When ruthenium monosilicide (RuSi) [#14] (at the lattice parameters of CoSi) is calculated with DFT (r2SCAN), the density of states within about 0.2 eV of the Fermi level is 0.364 states/eV per atom.

We ran DFT (r2SCAN) on MgAgF3 [R-3] and found that its formation energy is -2.73 eV/atom.

When SrCa5Se6 [#12] is calculated with WC, the computed band gap is 1.99 eV.

When GeSi3C6 [Cm] (at 10 GPa) is calculated with DFT (PBEsol), the volume is 9.3 Å³/atom.

We ran DFT (r2SCAN) on AlPbO3 [#162] (+0.5% [11-20] uniaxial strain) and found that its energy relative to the unstrained cell is 0.200 meV/atom and its uniaxial stress, positive in tension is 0.864 GPa.

When Mg2Y2AgAu3 [#107] is calculated with TM, the density of states within about 0.2 eV of the Fermi level is 0.528 states/eV per atom.

We ran hybrid DFT (HSE06) on Y2HfP3 [#164] (remark: without LO-TO splitting) and found that its highest zone-center phonon is 348 cm-1.

We ran DFT (PBEsol) on Li2PbGeTe2SSe [#8] and found that its electron effective mass is 0.33 m_e.

When Al3P2Bi [#115] is calculated with PET-MAD-S 1.6 (machine-learned potential), the bulk modulus is 67 GPa.

We ran MN15-L on CdScSbTe [R3m] and found that its electron effective mass is 0.54 m_e.

When full-Heusler Ba2AuSb (ε_biax = +1.5% in the (001) plane) is calculated with DFT (LDA), the volume is 33.0 Å³/atom.

When Si2Ge3C [#44] (+1.5% [010]/[100] shear strain) is calculated with MACE-MPA-0 (machine-learned potential), the energy relative to the unstrained cell is 0.304 meV/atom and the shear stress is 0.364 GPa.

We ran r²SCAN+SOC on Hf3Sb2 [#166] and found that its formation energy is -0.39 eV/atom.

We ran DFT (LDA) on Ta4AuC2As [#187] and found that its density of states within about 0.2 eV of the Fermi level is 0.363 states/eV per atom.

When ReRu2 [#194] is calculated with PET-OMat-S (machine-learned potential), the volume is 14.2 Å³/atom.

We ran hybrid DFT (HSE06) on Ca8N2P2TeSe [Amm2] (remark: doubtful: it includes the strain energy of another functional's geometry) and found that its energy of mixing from Ca4NPTe and Ca4NPSe in the Cmcm structure is 2.676 meV/atom.